DFT results

Crystal, Space group, Theory, Compression modulus [GPa]
Ge7Si3, R3m, Tersoff (force field), 82